We ran DFT (PBEsol) on a dilute solid solution of tin in copper held at 370 °C and −1.5 GPa (remark: positive pressure is hydrostatic tension) and found that its solute–vacancy pair binding energy (E_bind) is 0.377 eV and its attempt frequency ν0 is 3.15 THz.
When Sb in Cu at 400 °C is calculated with VASP (PBE), the solute–vacancy pair binding energy (E_bind) is 0.511 eV, the barrier height of the exchange jump is 0.443 eV, the activation energy Q for solute diffusion is 1.40 eV and the solute diffusion coefficient as log₁₀ D (D in cm²/s) is -12.51.
When a dilute solid solution of antimony in silver held at 192 °C and +1 GPa is calculated with VASP (PBE) (remark: positive pressure is hydrostatic tension), the solute–vacancy pair binding energy (E_bind) is 0.241 eV, the barrier height of the exchange jump is 0.446 eV, the relaxation volume of the impurity atom is 7.69 Å^3 and the solute diffusion coefficient as log₁₀ D (D in cm²/s) is -14.31.